{"formula": "Ba2ZrPdO6", "sg": "Fm-3m", "xc": "PBEsol+DMFT", "largest lasting moment of a d shell in the paramagnet [μB]": 0.000, "largest instantaneous moment of a d shell [μB]": 1.101}